Th3P4-type Ti₃N₄ by r²SCAN -> formation energy per atom -1.48 eV atom⁻¹
NbInO₂F in P4/mmm by r²SCAN -> formation energy per atom -2.17 eV atom⁻¹
AsP in P63mc by r2SCAN+D4 -> formation energy per atom 0.06 eV atom⁻¹
GaPtTiLi in P6₃mc by HSE -> formation energy per atom -0.65 eV atom⁻¹